LaTiPt2Ge2 (space group P-3m1, no. 164) | LDA | density of states within about 0.2 eV of the Fermi level: 0.644 states/eV per atom
TaV2N3 (space group P4/mmm, no. 123), in the TaNb2N3 lattice | GGA-PBEsol | density of states within about 0.2 eV of the Fermi level: 0.836 states/eV per atom | spin polarisation near the Fermi level: -9.89 % | largest spin moment on one atom: 0.431 μB
BaIrNiZn (space group R3m, no. 160) | HSE12+SOC | density of states within about 0.2 eV of the Fermi level: 0.415 states/eV per atom | mean Fermi velocity: 5.806 10⁵ m/s
Nb2IrCu (space group P4/mmm, no. 123) | WC | density of states within about 0.2 eV of the Fermi level: 0.959 states/eV per atom
BaFe2C2 (space group I4/mmm, no. 139), +3% isotropic strain within the (001) plane | SOGGA | density of states within about 0.2 eV of the Fermi level: 0.496 states/eV per atom | energy relative to the unstrained cell: 26.61 meV/atom | mean in-plane stress, positive in tension: 10.50 GPa
ε-Fe2N-type W2C | r²SCAN | density of states within about 0.2 eV of the Fermi level: 0.551 states/eV per atom
HfNiBi (space group F-43m, no. 216) | sX-LDA | density of states within about 0.2 eV of the Fermi level: 0.459 states/eV per atom | mean Fermi velocity: 6.238 10⁵ m/s
CuAu2NiIn (space group P3m1, no. 156) | LDA | density of states within about 0.2 eV of the Fermi level: 0.550 states/eV per atom
A15 Mo | r²SCAN | density of states within about 0.2 eV of the Fermi level: 0.517 states/eV per atom
TiAg (space group Pmma, no. 51), -2.4% isotropic strain within the (010) plane | HSE | density of states within about 0.2 eV of the Fermi level: 0.541 states/eV per atom | spin polarisation near the Fermi level: -12.19 % | largest spin moment on one atom: 1.250 μB | mean in-plane stress, positive in tension: -4.401 GPa
TiRuNiZn (space group Pmmm), on the lattice of ScRuNiZn | vdW-DF (remark: doubtful) | density of states within about 0.2 eV of the Fermi level: 0.283 states/eV per atom
PtNO2F6 (space group Cmmm), at 3 GPa | r2SCAN+D3(BJ) | density of states within about 0.2 eV of the Fermi level: 0.524 states/eV per atom | spin polarisation near the Fermi level: -93.70 % | largest spin moment on one atom: 0.412 μB
V2Si (space group I4/mcm, no. 140), in the Mo2Si lattice | r2SCAN+SOC | density of states within about 0.2 eV of the Fermi level: 1.088 states/eV per atom
TiV3 (space group P4/nmm, no. 129) | vdW-DF3-opt2 | density of states within about 0.2 eV of the Fermi level: 1.747 states/eV per atom
ZrNbAlC (space group P-6m2, no. 187) | r2SCAN-L | density of states within about 0.2 eV of the Fermi level: 0.380 states/eV per atom
CoNi2 (space group I4/mmm, no. 139) | optB88-vdW | density of states within about 0.2 eV of the Fermi level: 1.044 states/eV per atom | mean Fermi velocity: 3.252 10⁵ m/s | spin polarisation near the Fermi level: -70.51 % | largest spin moment on one atom: 1.690 μB